Q: What does Boltzmann equation in PET-MAD, on a structure that the potential relaxed and DFT didn't give for RuAl3 [No. 136] (temperature: 300)?
A: The direction-averaged lattice thermal conductivity at 300 K from the phonon BTE with a machine-learning interatomic potential is 4.56 W/m-K, the lattice thermal conductivity along the most conductive direction at 300 K from the Boltzmann transport equation with a machine-learned potential is 4.92 W/m-K, the κL along the lowest-κ direction at 300 K (MLIP, BTE) is 3.84 W/m-K, the ratio of largest to smallest principal lattice thermal conductivity at 300 K from the phonon Boltzmann equation with a machine-learnt potential is 1.28, the average isotopically pure lattice thermal conductivity at 300 K (BTE, machine-learning potential) is 4.59 W/m-K and the mode-averaged relative phonon linewidth ⟨Γ/ω⟩ (MLFF + BTE, 300 K) is 1.90 %.

Task: estimate the Boltzmann equation in PET-MAD, on a structure that the potential relaxed and DFT didn't result for LiAlSi7P2 [P21/m] (temperature: 300).
Answer: direction-averaged lattice thermal conductivity at 300 K from the phonon BTE with a machine-learning interatomic potential 3.59 W/m-K, lattice thermal conductivity along the most conductive direction at 300 K from the Boltzmann transport equation with a machine-learned potential 4.98 W/m-K, κL along the lowest-κ direction at 300 K (MLIP, BTE) 1.27 W/m-K, ratio of largest to smallest principal lattice thermal conductivity at 300 K from the phonon Boltzmann equation with a machine-learnt potential 3.92, average isotopically pure lattice thermal conductivity at 300 K (BTE, machine-learning potential) 3.67 W/m-K and mode-averaged relative phonon linewidth ⟨Γ/ω⟩ (MLFF + BTE, 300 K) 3.74 %

Q: What does Boltzmann equation in PET-MAD, on a structure that the potential relaxed and DFT didn't give for AlAsO4 [No. 109] (temperature: 300)?
A: The direction-averaged lattice thermal conductivity at 300 K from the phonon BTE with a machine-learning interatomic potential is 26.29 W/m-K, the lattice thermal conductivity along the most conductive direction at 300 K from the Boltzmann transport equation with a machine-learned potential is 30.91 W/m-K, the κL along the lowest-κ direction at 300 K (MLIP, BTE) is 23.98 W/m-K, the ratio of largest to smallest principal lattice thermal conductivity at 300 K from the phonon Boltzmann equation with a machine-learnt potential is 1.29, the average isotopically pure lattice thermal conductivity at 300 K (BTE, machine-learning potential) is 26.32 W/m-K and the mode-averaged relative phonon linewidth ⟨Γ/ω⟩ (MLFF + BTE, 300 K) is 0.87 %.

Q: What does Boltzmann equation in PET-MAD, on a structure that the potential relaxed and DFT didn't give for Ca3V2O8 [No. 14] (temperature: 300)?
A: The direction-averaged lattice thermal conductivity at 300 K from the phonon BTE with a machine-learning interatomic potential is 2.97 W/m-K, the lattice thermal conductivity along the most conductive direction at 300 K from the Boltzmann transport equation with a machine-learned potential is 3.84 W/m-K, the κL along the lowest-κ direction at 300 K (MLIP, BTE) is 1.56 W/m-K, the ratio of largest to smallest principal lattice thermal conductivity at 300 K from the phonon Boltzmann equation with a machine-learnt potential is 2.46, the average isotopically pure lattice thermal conductivity at 300 K (BTE, machine-learning potential) is 2.98 W/m-K and the mode-averaged relative phonon linewidth ⟨Γ/ω⟩ (MLFF + BTE, 300 K) is 2.36 %.
In experiments on Ca3V2O8 (R3c), the thermal conductivity is 0.014 W/(cm K) (single crystal).

Task: estimate the Boltzmann equation in PET-MAD, on a structure that the potential relaxed and DFT didn't result for Cs3AlBi2 [No. 14] (temperature: 300).
Answer: direction-averaged lattice thermal conductivity at 300 K from the phonon BTE with a machine-learning interatomic potential 0.19 W/m-K, lattice thermal conductivity along the most conductive direction at 300 K from the Boltzmann transport equation with a machine-learned potential 0.21 W/m-K, κL along the lowest-κ direction at 300 K (MLIP, BTE) 0.18 W/m-K, ratio of largest to smallest principal lattice thermal conductivity at 300 K from the phonon Boltzmann equation with a machine-learnt potential 1.18, average isotopically pure lattice thermal conductivity at 300 K (BTE, machine-learning potential) 0.19 W/m-K and mode-averaged relative phonon linewidth ⟨Γ/ω⟩ (MLFF + BTE, 300 K) 4.67 %

Task: estimate the Boltzmann equation in PET-MAD, on a structure that the potential relaxed and DFT didn't result for HfTa8Pt8AuGa9 [No. 157] (temperature: 300).
Answer: direction-averaged lattice thermal conductivity at 300 K from the phonon BTE with a machine-learning interatomic potential 13.29 W/m-K, lattice thermal conductivity along the most conductive direction at 300 K from the Boltzmann transport equation with a machine-learned potential 13.49 W/m-K, κL along the lowest-κ direction at 300 K (MLIP, BTE) 13.20 W/m-K, ratio of largest to smallest principal lattice thermal conductivity at 300 K from the phonon Boltzmann equation with a machine-learnt potential 1.02, average isotopically pure lattice thermal conductivity at 300 K (BTE, machine-learning potential) 13.34 W/m-K and mode-averaged relative phonon linewidth ⟨Γ/ω⟩ (MLFF + BTE, 300 K) 0.46 %

Task: estimate the Boltzmann equation in PET-MAD, on a structure that the potential relaxed and DFT didn't result for Ta2TeO8 [P21/c] (temperature: 300).
Answer: direction-averaged lattice thermal conductivity at 300 K from the phonon BTE with a machine-learning interatomic potential 12.47 W/m-K, lattice thermal conductivity along the most conductive direction at 300 K from the Boltzmann transport equation with a machine-learned potential 16.98 W/m-K, κL along the lowest-κ direction at 300 K (MLIP, BTE) 6.53 W/m-K, ratio of largest to smallest principal lattice thermal conductivity at 300 K from the phonon Boltzmann equation with a machine-learnt potential 2.60, average isotopically pure lattice thermal conductivity at 300 K (BTE, machine-learning potential) 12.60 W/m-K and mode-averaged relative phonon linewidth ⟨Γ/ω⟩ (MLFF + BTE, 300 K) 1.43 %

Task: estimate the Boltzmann equation in PET-MAD, on a structure that the potential relaxed and DFT didn't result for LiNbO2 [No. 194] (temperature: 300).
Answer: direction-averaged lattice thermal conductivity at 300 K from the phonon BTE with a machine-learning interatomic potential 13.60 W/m-K, lattice thermal conductivity along the most conductive direction at 300 K from the Boltzmann transport equation with a machine-learned potential 17.98 W/m-K, κL along the lowest-κ direction at 300 K (MLIP, BTE) 4.83 W/m-K, ratio of largest to smallest principal lattice thermal conductivity at 300 K from the phonon Boltzmann equation with a machine-learnt potential 3.72, average isotopically pure lattice thermal conductivity at 300 K (BTE, machine-learning potential) 13.68 W/m-K and mode-averaged relative phonon linewidth ⟨Γ/ω⟩ (MLFF + BTE, 300 K) 2.39 %